Simulation summary

Y<sub>3</sub>In<sub>11</sub> (space group Immm); r²SCAN; d<sub>NN</sub>(In–In) 2.87 Å; NN Y–In separation 3.28 Å
Rb2UO4 (space group I4/mmm); r²SCAN; splitting of the top two valence bands 0.23 eV
NaLiPdSe2 (space group Cmc21); HSE; theoretical band-gap energy 1.49 eV
NiPdTe<sub>4</sub> (space group P2/m); r²SCAN+rVV10; intraband plasma frequency 4.69 eV; v<sub>F</sub>,rms 6.26 ×10⁵ m/s; bulk resistivity × electron mean free path 15.3 ×10⁻¹⁶ Ω m²; ω<sub>p</sub>,min 4.30 eV; maximum plasma energy ħω_p 5.04 eV; ρ<sub>0λ</sub> along the best axis 13.8 ×10⁻¹⁶ Ω m²